ωB97X-V run on ligand-transfer intermediate in the gas-phase reaction WOF4 + BH3 → WH(O)F3 + BH2F, on the singlet surface, new bonds made with the old ones still present finished: W-B distance (additional bond between the two reactants) = 2.62 Å, W-B Mayer bond order (additional bond between the two reactants) = 0.23, total Hirshfeld charge on the first reactant's atoms = 0.08 e